DFT results

Within r2SCAN meta-GGA, the Sn-decorated (10-13)[1-210] symmetric tilt grain boundary in hcp Ru (1.5 solute atoms/nm²) (remark: this method missed its lab check) is found to have a most negative segregation energy among the sites, from the most stable site in bulk Ru (negative = attractive) of -0.82 eV.

Within RPBE, Pt diffusion along the coincidence interface of Ru(0001) with Ti-terminated TiN(111) (matched at 16:13 surface cells, rotated by 13.9°, TiN strained by 0.3% and 0.3%) (remark: the same calculation in r2SCAN missed its lab check; an idealized interface) is found to have a solute segregation energy from the preferred site in bulk ruthenium (negative for binding) of -0.63 eV.